Calculations on NiPtCo4(110) surface in Pmm2, No. 25 (4.1 Å film) with hybrid DFT (HSE06) yield a density of states N(E) averaged over approximately EF ± 0.2 eV of 0.310 states/eV per atom, a spin polarisation of the electronic states near the Fermi level of -10.31 % and a maximum local spin moment of 2.235 μB.

Calculations on Ga3PtSr(100) surface in Cmcm, No. 63 (9.4 Å film) with rev-vdW-DF2 (remark: doubtful) yield a density of states N(E) averaged over approximately EF ± 0.2 eV of 0.390 states/eV per atom.

Calculations on Ga3PdIr2(110) surface in P4/mmm, No. 123 (6.2 Å film) with r²SCAN+D3(BJ)+SOC yield a density of states N(E) averaged over approximately EF ± 0.2 eV of 0.535 states/eV per atom.

With LDA (VWN), we obtain for RuPdSrGe2(100) surface in I-4m2, No. 119 (6.3 Å film) a density of states N(E) averaged over approximately EF ± 0.2 eV of 0.589 states/eV per atom.

Calculations on Ag5Pt4 in I4/mmm, No. 139 with hybrid DFT (HSE06) yield a density of states N(E) averaged over approximately EF ± 0.2 eV of 0.348 states/eV per atom.

Calculations on Fe3Ta2La(101) surface in P4/mmm, No. 123 (11.6 Å film) with r²SCAN+rVV10 yield a density of states N(E) averaged over approximately EF ± 0.2 eV of 0.863 states/eV per atom.

Calculations on ZnCoRuTa(110) surface in F-43m, No. 216 (16.9 Å film) with TASK yield a density of states N(E) averaged over approximately EF ± 0.2 eV of 0.389 states/eV per atom.

With DFT (PBEsol), we obtain for the (11-20) surface of Ta4C2N in R-3m (4.7 Å film) a density of states N(E) averaged over approximately EF ± 0.2 eV of 0.609 states/eV per atom.

With r²SCAN+rVV10, we obtain for Sn2Ag8Mg(110) surface in C2/m, No. 12 (7.9 Å film) a density of states N(E) averaged over approximately EF ± 0.2 eV of 0.405 states/eV per atom.

With DFT (r2SCAN), we obtain for a slab cut parallel to the (001) plane of TiSc4Sb5 (about 14 Å thick ({100} on the underlying cubic axes), with Y for the outermost Sc) a density of states N(E) averaged over approximately EF ± 0.2 eV of 0.348 states/eV per atom.

Calculations on Sn2Ir2Mg(0001) surface in P-3m1, No. 164 (10.8 Å film) with DFT (r2SCAN) yield a density of states N(E) averaged over approximately EF ± 0.2 eV of 0.446 states/eV per atom.

With OFR2, we obtain for NbTi in P4/nmm, No. 129 a density of states N(E) averaged over approximately EF ± 0.2 eV of 1.659 states/eV per atom and a mean carrier speed at the Fermi energy of 3.257 10⁵ m/s.

Calculations on a slab cut parallel to the (110) plane of PdPtSc2 (about 9 Å thick, with Ni for the outermost Pd) with DFT (r2SCAN) yield a density of states N(E) averaged over approximately EF ± 0.2 eV of 0.548 states/eV per atom.

With r²SCAN+rVV10, we obtain for AuPtCaSr(110) surface in F-43m, No. 216 (7.6 Å film) (remark: doubtful) a density of states N(E) averaged over approximately EF ± 0.2 eV of 0.387 states/eV per atom.

Calculations on AuPd6Sb2(010) surface in C2/m, No. 12 (8.3 Å film) with DFT (PBEsol) yield a density of states N(E) averaged over approximately EF ± 0.2 eV of 0.504 states/eV per atom.

Calculations on RhNbTaTi(110) surface in P4mm, No. 99 (9.0 Å film) with DFT (LDA) yield a density of states N(E) averaged over approximately EF ± 0.2 eV of 1.157 states/eV per atom.

Calculations on RhTiP in P-62m, No. 189 with DFT (PBEsol) yield a density of states N(E) averaged over approximately EF ± 0.2 eV of 0.545 states/eV per atom, a Voigt–Reuss–Hill shear modulus of 106.9 GPa, a modulus of elasticity (Hill average) of 276.9 GPa, an elastic constant C11 of 378.0 GPa, an elastic constant C12 of 159.5 GPa and an elastic constant C13 of 157.2 GPa.

With HSE12s, we obtain for the (110) surface of Au4Ag4Sn in I4/mmm (18.9 Å film) (remark: doubtful) a density of states N(E) averaged over approximately EF ± 0.2 eV of 0.239 states/eV per atom.

Calculations on InCuAu in I4mm, No. 107 with BLYP yield a density of states N(E) averaged over approximately EF ± 0.2 eV of 0.287 states/eV per atom and a mean carrier speed at the Fermi energy of 11.57 10⁵ m/s.

Calculations on NiV(110) surface in P4/mmm, No. 123 (8.8 Å film) with DFT (LDA) yield a density of states N(E) averaged over approximately EF ± 0.2 eV of 1.297 states/eV per atom.

With r²SCAN+SOC, we obtain for RuTa2Sc(010) surface in Immm, No. 71 (6.7 Å film) a density of states N(E) averaged over approximately EF ± 0.2 eV of 1.001 states/eV per atom.

With hybrid DFT (HSE06), we obtain for AlTa3 in Cmcm, No. 63 a density of states N(E) averaged over approximately EF ± 0.2 eV of 0.320 states/eV per atom.

Calculations on ZrPd5Zn4 in P4/mmm with hybrid DFT (HSE06) yield a density of states N(E) averaged over approximately EF ± 0.2 eV of 0.367 states/eV per atom.

With DFT (PBEsol), we obtain for a (10-11) film of Cr8Ru5 (about 8 Å thick, with Fe for the outermost Cr) a density of states N(E) averaged over approximately EF ± 0.2 eV of 1.313 states/eV per atom, a spin polarisation of the electronic states near the Fermi level of -2.09 % and a maximum local spin moment of 2.485 μB.